crystal	symmetry	case	theory	result
monoclinic HfO2	P21/c	F on O's site next to Si on Hf's site, charge +1, at a 3-fold site of O, C1 symmetry	r2SCAN	average Si–O bond length over 2 bonds to the defect Si 1.725 angstrom; defect bond length d_F-Hf (shortest) 2.122 angstrom; net spin magnetic moment 0 μ_B
HfSiO4	I41/amd	Si on Hf's site, charge -2, C1 symmetry	r2SCAN	average Si–O bond length over 2 bonds to the defect Si 1.883 angstrom; net spin magnetic moment 0 μ_B